protonolysis reaction Ta(CH3)3Cl2(g) + HCl(g) → Ta(CH3)2Cl3(g) + CH4(g)
functional: ωB97X-D3(BJ)
Ta-C distance (reacting bond in the first reactant): 2.14 Å
Ta-C Mayer bond order (reacting bond in the first reactant): 1.10
Hirshfeld charge on the Ta in the first reactant: 0.68 e
H-Cl distance (reacting bond in the second reactant): 1.28 Å
H-Cl Mayer bond order (reacting bond in the second reactant): 0.99